Simulation summary

Sc5MoRu6 (Immm) by DFT (r2SCAN) → ε2 at 3 eV excluding the intraband (Drude) term 19, ε2 at 5 eV excluding the intraband (Drude) term 15
Al2 Au2 Pd3 (C2/m, #12) by DFT (r2SCAN) → ε2 at 3 eV excluding the intraband (Drude) term 9.6, ε2 at 5 eV excluding the intraband (Drude) term 6.4
Ag1 La2 (I4/mmm, #139) by DFT (r2SCAN) → ε2 at 3 eV excluding the intraband (Drude) term 8.3, ε2 at 5 eV excluding the intraband (Drude) term 4.1
Al3 Ga1 Pt4 Sr2 (P4̄m2, #115) by DFT (r2SCAN) → ε2 at 3 eV excluding the intraband (Drude) term 5.8, ε2 at 5 eV excluding the intraband (Drude) term 4.6
Cu1 Si1 Zr1 (P4/nmm, #129) by DFT (r2SCAN) → ε2 at 3 eV excluding the intraband (Drude) term 13, ε2 at 5 eV excluding the intraband (Drude) term 11
Ga4 Ru1 Y1 (Pmma, #51) by DFT (r2SCAN) → ε2 at 0.5 eV excluding the intraband (Drude) term 22, ε2 at 0.75 eV excluding the intraband (Drude) term 19, ε2 at 1 eV excluding the intraband (Drude) term 23, ε2 at 1.25 eV excluding the intraband (Drude) term 25, ε2 at 1.5 eV excluding the intraband (Drude) term 28, ε2 at 2 eV excluding the intraband (Drude) term 21
V2Fe3Rh3 (Pmmm) by DFT (r2SCAN) → ε2 at 0.5 eV excluding the intraband (Drude) term 55, ε2 at 0.75 eV excluding the intraband (Drude) term 38, ε2 at 1 eV excluding the intraband (Drude) term 30, ε2 at 1.25 eV excluding the intraband (Drude) term 31, ε2 at 1.5 eV excluding the intraband (Drude) term 37, ε2 at 2 eV excluding the intraband (Drude) term 44
Cr1 Mo3 (Cmmm, #65) by DFT (r2SCAN) → ε2 at 3 eV excluding the intraband (Drude) term 28, ε2 at 5 eV excluding the intraband (Drude) term 17
MoGa12Al6 (R-3) by DFT (r2SCAN) → ε2 at 0.5 eV excluding the intraband (Drude) term 143, ε2 at 0.75 eV excluding the intraband (Drude) term 90, ε2 at 1 eV excluding the intraband (Drude) term 66, ε2 at 1.25 eV excluding the intraband (Drude) term 51, ε2 at 1.5 eV excluding the intraband (Drude) term 52, ε2 at 2 eV excluding the intraband (Drude) term 35
Co2 Mg1 Sc3 (P4/mmm, #123) by DFT (r2SCAN) → ε2 at 0.5 eV excluding the intraband (Drude) term 24, ε2 at 0.75 eV excluding the intraband (Drude) term 22, ε2 at 1 eV excluding the intraband (Drude) term 28, ε2 at 1.25 eV excluding the intraband (Drude) term 19, ε2 at 1.5 eV excluding the intraband (Drude) term 19, ε2 at 2 eV excluding the intraband (Drude) term 16
LuCu4Al (Cmmm) by DFT (r2SCAN) → ε2 at 0.5 eV excluding the intraband (Drude) term 69, ε2 at 0.75 eV excluding the intraband (Drude) term 41, ε2 at 1 eV excluding the intraband (Drude) term 25, ε2 at 1.25 eV excluding the intraband (Drude) term 20, ε2 at 1.5 eV excluding the intraband (Drude) term 13, ε2 at 2 eV excluding the intraband (Drude) term 6.3
C1 N1 Sn2 Zr4 (P3̄m1, #164) by DFT (r2SCAN) → ε2 at 3 eV excluding the intraband (Drude) term 13, ε2 at 5 eV excluding the intraband (Drude) term 9.9
Ag1 Al3 La2 Pt4 (P4̄m2, #115) by DFT (r2SCAN) → ε2 at 0.5 eV excluding the intraband (Drude) term 90, ε2 at 0.75 eV excluding the intraband (Drude) term 56, ε2 at 1 eV excluding the intraband (Drude) term 35, ε2 at 1.25 eV excluding the intraband (Drude) term 25, ε2 at 1.5 eV excluding the intraband (Drude) term 17, ε2 at 2 eV excluding the intraband (Drude) term 13
Cu1 Hf1 Y1 (I4/mmm, #139) by DFT (r2SCAN) → ε2 at 0.5 eV excluding the intraband (Drude) term 34, ε2 at 0.75 eV excluding the intraband (Drude) term 39, ε2 at 1 eV excluding the intraband (Drude) term 40, ε2 at 1.25 eV excluding the intraband (Drude) term 36, ε2 at 1.5 eV excluding the intraband (Drude) term 22, ε2 at 2 eV excluding the intraband (Drude) term 17
Pt2 Ru1 Sc3 (P3̄m1, #164) by DFT (r2SCAN) → ε2 at 0.5 eV excluding the intraband (Drude) term 90, ε2 at 0.75 eV excluding the intraband (Drude) term 24, ε2 at 1 eV excluding the intraband (Drude) term 17, ε2 at 1.25 eV excluding the intraband (Drude) term 14, ε2 at 1.5 eV excluding the intraband (Drude) term 12, ε2 at 2 eV excluding the intraband (Drude) term 8.1
Ga2 In8 Sn1 (C2/m, #12) by DFT (r2SCAN) → ε2 at 0.5 eV excluding the intraband (Drude) term 222, ε2 at 0.75 eV excluding the intraband (Drude) term 127, ε2 at 1 eV excluding the intraband (Drude) term 81, ε2 at 1.25 eV excluding the intraband (Drude) term 51, ε2 at 1.5 eV excluding the intraband (Drude) term 35, ε2 at 2 eV excluding the intraband (Drude) term 17